{"compound": "CaW2B6", "space_group": "Immm", "method": "r2SCAN meta-GGA", "states at the Fermi level [per eV per atom]": 0.29}
{"compound": "Zn5Ga2Al2", "space_group": "Imma", "method": "r2SCAN meta-GGA", "states at the Fermi level [per eV per atom]": 0.31}
{"compound": "ScOs3B4", "space_group": "Cmcm", "method": "r2SCAN meta-GGA", "states at the Fermi level [per eV per atom]": 0.20}
{"compound": "La6C2NF3", "space_group": "C2/m", "method": "r2SCAN meta-GGA", "states at the Fermi level [per eV per atom]": 0.36}
{"compound": "AuZn2Ga", "space_group": "P21/m", "method": "r2SCAN meta-GGA", "states at the Fermi level [per eV per atom]": 0.25}
{"compound": "MgPd7Si2", "space_group": "I4/mmm", "method": "r2SCAN meta-GGA", "states at the Fermi level [per eV per atom]": 0.24}
{"compound": "Ba2NiIrGa6", "space_group": "R-3m", "method": "r2SCAN meta-GGA", "states at the Fermi level [per eV per atom]": 0.43}
{"compound": "Ta2V3Ir", "space_group": "P63/mmc", "method": "r2SCAN meta-GGA", "states at the Fermi level [per eV per atom]": 0.82}
{"compound": "Gd2Nb3Ge4", "space_group": "Pnma", "method": "r2SCAN meta-GGA", "states at the Fermi level [per eV per atom]": 0.34}
{"compound": "YCuAg2", "space_group": "Cmcm", "method": "r2SCAN meta-GGA", "states at the Fermi level [per eV per atom]": 0.48}
{"compound": "YIrIn", "space_group": "P-62m", "method": "r2SCAN meta-GGA", "states at the Fermi level [per eV per atom]": 0.61}
{"compound": "Zr3Mn2Ag", "space_group": "P4/mmm", "method": "r2SCAN meta-GGA", "states at the Fermi level [per eV per atom]": 0.73}
{"compound": "Ba2MgAu2", "space_group": "Ibam", "method": "r2SCAN meta-GGA", "states at the Fermi level [per eV per atom]": 0.51}
{"compound": "TiWIr6", "space_group": "P4/mmm", "method": "r2SCAN meta-GGA", "states at the Fermi level [per eV per atom]": 0.28}
{"compound": "Ba3Pd2Bi3", "space_group": "Cmcm", "method": "r2SCAN+rVV10", "states at the Fermi level [per eV per atom]": 0.35}
{"compound": "YTa2CrC4", "space_group": "Cmcm", "method": "r2SCAN meta-GGA", "states at the Fermi level [per eV per atom]": 0.25}
{"compound": "NiSbTe", "space_group": "P21/c", "method": "r2SCAN meta-GGA", "states at the Fermi level [per eV per atom]": 0.56}
{"compound": "Sc6MgPt5", "space_group": "Immm", "method": "r2SCAN meta-GGA", "states at the Fermi level [per eV per atom]": 0.65}
{"compound": "Na2PdIn8", "space_group": "P4/mmm", "method": "r2SCAN meta-GGA", "states at the Fermi level [per eV per atom]": 0.34}
{"compound": "Sc2InGa", "space_group": "Pmma", "method": "r2SCAN meta-GGA", "states at the Fermi level [per eV per atom]": 0.41}
{"compound": "ScMgZr2C", "space_group": "P4/mmm", "method": "r2SCAN meta-GGA", "states at the Fermi level [per eV per atom]": 0.46}
{"compound": "Ti3NbSn2", "space_group": "P-3m1", "method": "r2SCAN meta-GGA", "states at the Fermi level [per eV per atom]": 0.54}
{"compound": "SrNb3Se6", "space_group": "P63/mcm", "method": "r2SCAN+rVV10", "states at the Fermi level [per eV per atom]": 0.42}
{"compound": "WMoC2", "space_group": "Imm2", "method": "r2SCAN meta-GGA", "states at the Fermi level [per eV per atom]": 0.045}